Computed values

| compound | space group | theory | result |
|---|---|---|---|
| Pd4Ge | No. 2 | r2SCAN | nearest neighbours (Pd–Ge) 2.47 Å |
| C7H12O4 | P-1 | r2SCAN+rVV10 | nearest neighbours (H–O) 0.98 Å; nearest neighbours (C–H) 1.09 Å; nearest neighbours (C–O) 1.22 Å |
| CuAu-I-type MnPd | - | r2SCAN | nearest neighbours (Mn–Pd) 2.71 Å |
| Pt2AgAu9 | No. 123 | r2SCAN | nearest neighbours (Au–Au) 2.87 Å; nearest neighbours (Pt–Au) 2.87 Å; nearest neighbours (Ag–Au) 2.90 Å |
| C4H4N6O5 | No. 14 | r2SCAN+rVV10 | nearest neighbours (H–N) 1.01 Å; nearest neighbours (O–N) 1.22 Å; nearest neighbours (C–N) 1.31 Å |
| KOH·H2O | No. 14 | r2SCAN | nearest neighbours (O–H) 0.97 Å; nearest neighbours (K–O) 2.77 Å |
| MgAg5 | Cmmm | r2SCAN | nearest neighbours (Mg–Ag) 2.89 Å; nearest neighbours (Ag–Ag) 2.90 Å |
| CaP4O11 | No. 14 | r2SCAN | nearest neighbours (P–O) 1.46 Å; nearest neighbours (Ca–O) 2.28 Å |
| CsHg2Np3Cl12 | No. 12 | r2SCAN+U | nearest neighbours (Np–Cl) 2.51 Å; nearest neighbours (Hg–Hg) 2.98 Å; nearest neighbours (Cs–Cl) 3.57 Å |
| KInSb | C2/m | r2SCAN+rVV10 | nearest neighbours (In–Sb) 2.91 Å; nearest neighbours (K–Sb) 3.41 Å |
| Mn(PO4)(OH) | No. 2 | r2SCAN+U | nearest neighbours (H–O) 0.98 Å; nearest neighbours (P–O) 1.53 Å; nearest neighbours (Mn–O) 1.87 Å |
| Ru3Al2Sn | No. 123 | r2SCAN | nearest neighbours (Ru–Al) 2.60 Å; nearest neighbours (Ru–Sn) 2.71 Å |